DFT results

formula, space group, case, theory, remark, ΔE_sub [eV]
CuCo2Ge2, P2/c, "Al substituting for Co (Al_Co) (11-fold site), 1 in every 12 substituted", r2SCAN meta-GGA, -, 0.5
Ge, P-3m1, "Ti substitutional (Ti_Ge), 1 in every 36 substituted", DFT (PBEsol), doubtful, 1.5